First-principles data

C6H6N2OS2 (P21, #4), under an applied pressure of 0.5 GPa / r²SCAN+D3(BJ) (remark: without LO-TO splitting) / highest zone-center phonon 3538 cm-1